| Formula | Functional | Nearest-neighbour distance to W at the saddle point for the most facile hop [Å] | Perpendicular height at the transition state for the most favourable hop, referenced to the clean surface's highest atom [Å] | Bader charge at the saddle point of the lowest-barrier hop [e] | Magnitude of the adatom's Hirshfeld spin moment at the transition state of the lowest-barrier hop [μB] |
|---|---|---|---|---|---|
| isolated Ru_ad on W(110) (biaxial tension, ε = 3%) | r2SCAN+rVV10 | 2.34 | 1.81 | -0.58 | 0.00 |